First-principles data

Calculations on vacancy-mediated migration of Au in ScAl (space group Pm-3m, No. 221) (substitutional on the Sc site, paired with V_Sc) with PBEsol on r²SCAN geometries (remark: the same calculation in r2SCAN missed its lab check; the whole cell distorts, so it may depend on the cell's size; an upper bound) yield an extrinsic diffusion activation energy (fixed vacancy concentration) of 1.16 eV.
With DFT-r2SCAN, we obtain for vacancy-mediated migration of K in tungsten carbide (WC) (space group P-6m2, No. 187) (substitutional on the W site, paired with V_W) (remark: this method missed its lab check; may not be converged with the cell's size) an extrinsic diffusion activation energy (fixed vacancy concentration) of 1.96 eV.
With RPBE on r²SCAN geometries, we obtain for vacancy-mediated migration of Mg in RuTi (space group Pm-3m, No. 221) (substitutional on the Ru site, paired with V_Ru) (remark: the same calculation in r2SCAN missed its lab check; an upper bound) an extrinsic diffusion activation energy (fixed vacancy concentration) of 3.86 eV.
Calculations on Mn migration by the vacancy mechanism in NbN (space group P-6m2) (on N's site, paired with a vacancy of N) with DFT-r2SCAN (remark: this method missed its lab check; an upper bound; a lower path may be missing) yield an extrinsic diffusion activation energy (fixed vacancy concentration) of 2.91 eV.
Calculations on vacancy-mediated migration of Zr in vanadium nitride (VN) (space group P-6m2, No. 187) (on the V sublattice, in a pair with one V vacancy) with RPBE on r²SCAN geometries (remark: the same calculation in r2SCAN missed its lab check; a structure wasn't relaxed in its final electronic state) yield an extrinsic diffusion activation energy (fixed vacancy concentration) of 1.78 eV.
Calculations on Re migration by the vacancy mechanism in NbC (space group Fm-3m) (on Nb's site, paired with a vacancy of Nb) with RPBE on r²SCAN geometries (remark: the same calculation in r2SCAN missed its lab check; the ideal crystal is unstable in this method) yield an extrinsic diffusion activation energy (fixed vacancy concentration) of 3.97 eV.
With RPBE on r²SCAN geometries, we obtain for vacancy-mediated migration of Ca in OsAl (space group Pm-3m, No. 221) (substitutional on the Os site, paired with V_Os) (remark: the same calculation in r2SCAN missed its lab check; an upper bound) an extrinsic diffusion activation energy (fixed vacancy concentration) of 2.33 eV.
With optB86b-vdW on r²SCAN geometries, we obtain for Si migration by the vacancy mechanism in NbAl3 (space group I4/mmm) (on Al's site, paired with a vacancy of Al) (remark: the same calculation in r2SCAN missed its lab check) an extrinsic diffusion activation energy (fixed vacancy concentration) of 0.73 eV.